Calculated properties

| Compound | Symmetry | Theory | Remark | Electron effective mass [m0] |
|---|---|---|---|---|
| NiFr2H3F | Fmm2, no. 42 | DFT-PBEsol | - | 0.64 |
| S | C2/c, no. 15 | r²SCAN+D3(BJ) | - | 0.46 |
| HfCu2S3 | P2_1/m, no. 11 | r²SCAN+D3(BJ) | doubtful | 0.94 |
| Bi2CaF8 | I4/mmm, no. 139 | DFT-r2SCAN | - | 0.53 |